r2SCAN ΔSCF predicts that an N atom (bonded to 5 Ti at 2.02 to 2.13 Å; 2.7 Å from the defect's centre; 2.3 Å into the electrode from the electrode's outer plane) at Si on Ti's site (0.4 Å outside the electrode's outer plane) in a stack of (010)-oriented monoclinic HfO₂ between two (001)-oriented TiN electrodes with O added at an areal density of 3.7 nm⁻² (remark: atoms' shifts narrowly missed their lab check; one small model of the interface) has a N 1s CEBE (zero at EF, scale calibrated to one measured line) of 396.61 eV and a N 1s core-level shift relative to the mean binding energy inside the defect-free electrode of -0.55 eV.
r²SCAN predicts that an O atom (neighbours In at 2.04 Å (which has 4 O), In at 2.06 Å (5 O), In at 2.24 Å (6 O); 3.23 Å from the defect) at an O vacancy (charge +1; the missing O was bonded to 3 In and 1 Zn; nearest metals Zn at 1.8 Å, In at 2.0 Å, In at 2.3 Å, In at 2.5 Å and Ga at 3.6 Å) in amorphous InGaZnO4 (remark: a learned potential made the glass; this form is never the stable one in HSE06) has a local s spin magnetization inside the PAW sphere of 0.004 electrons and an atomic p spin population (PAW sphere) of 0.060 electrons.
r2SCAN+rVV10 predicts that the reaction O-H* + HfCp(NMe2)3 → O-Hf(C5H5)(NMe2)2* + HNMe2 (HfCp(NMe2)3 = (cyclopentadienyl)tris(dimethylamido)hafnium) at a full inhibitor layer of benzotriazole (bound by benzotriazole + OH* → C6H4N3* + H2O; 2.1 per nm²) on amorphous SiO2 with 4.1 OH per nm² (1.45 nm² cell) (remark: not checked against measurements; one patch of a glass that a learned potential made; the slab has a lower form) has a reaction energy from the separated reactants to the adsorbed products of -1.78 eV and a ΔEr for non-interacting reactants going to non-interacting products of -1.38 eV.
RPBE gives Si in Fd-3m (in shear on (111) along [-1-12], other stresses relaxed) (remark: not checked against measurements; in r2SCAN an instability sets in before the peak) a γ_eng at τ_peak of 22.8 %.